Simulation summary

monoclinic Ca4 Cl5 P1 (space group C2/m), lattice fixed to that of Ca4PBr5 by DD-RSH-CAM → theoretical minimum direct energy gap 4.407 eV
monoclinic Ca2 Ge1 Se4 Sn1 (space group P2/m) by B3LYP → theoretical minimum direct energy gap 2.041 eV